formula	symmetry	system	method	result
Pd2Au3Ag	C2/m	(001) biaxial strain, ε = +0.5%	r²SCAN	lattice constant a 4.996 Å; lattice constant b 8.679 Å; lattice constant c 4.898 Å; density 15.13 g/cm³; mean distance to the nearest neighbour 2.841 Å; shortest distance from Au to its first shell of neighbours 2.837 Å
ordered GeZr0.5Ti0.5O3	Amm2	-	r²SCAN	lattice constant a 7.718 Å; lattice constant b 5.702 Å; lattice constant c 6.058 Å; density 4.738 g/cm³; mean distance to the nearest neighbour 1.895 Å